{"compound": "amorphous ternary oxide containing indium and gallium in a mole ratio of 1 to 5", "system": "H atom (of a hydroxyl; nearest O at 0.972 and 2.09 Å; its O has Ga at 1.89 Å (which has 4 O), Ga at 1.91 Å (5 O)) at interstitial H (charge -1; as a hydroxyl; nearest metals Ga at 2.5 Å, Ga at 2.6 Å, Ga at 2.8 Å, Ga at 3.0 Å and Ga at 3.2 Å)", "method": "LAK on r²SCAN geometries", "remark": "such values missed their lab check, which had only other elements; a learned potential made the glass; metals trap two of the electrons, and in HSE06 such forms are almost never as stable as charge +1; includes a lasting rearrangement of the glass", "NQCC C_Q for ²H [MHz]": 0.271, "EFG tensor asymmetry": 0.09}
{"compound": "amorphous Ga-Zn oxide (Ga:Zn = 2:1)", "system": "O atom (bonded to 3 Ga; 2.70 Å from the defect) at interstitial H (charge -1; as H on metal; nearest metals Ga at 1.6 Å, Zn at 1.8 Å, Ga at 3.0 Å, Ga at 3.1 Å and Ga at 3.2 Å)", "method": "r²SCAN", "remark": "such values missed their lab check; a learned potential made the glass; usually not the lowest form at this charge; includes a lasting rearrangement of the glass", "electric quadrupole coupling constant C_Q of the O-17 nucleus [MHz]": 6.83, "EFG tensor asymmetry": 0.04}